{"compound": "rhombohedral As2 Co2 Ni2 Rb1", "space_group": "R3̄m", "method": "r²SCAN", "V/N [Å³/atom]": 17.6}
{"compound": "monoclinic I3 Nb1 Se1", "space_group": "C2/c", "method": "r2SCAN+D4", "V/N [Å³/atom]": 34.7}
{"compound": "Gd3SbO7", "space_group": "Cmcm", "method": "r²SCAN", "site magnetic moment (max.) [μB]": 6.87, "spontaneous magnetization [T]": 0.00, "ferromagnetic stabilization energy relative to the lowest competing magnetic order [meV per magnetic atom]": -3}
{"compound": "orthorhombic As1 F4 Mn2 Y1", "space_group": "Pmm2", "method": "r2SCAN+U", "density [g/cm^3]": 4.03, "energy above the convex hull of competing phases [meV per atom]": 313, "DOS at the Fermi level [per eV per atom]": 0.21}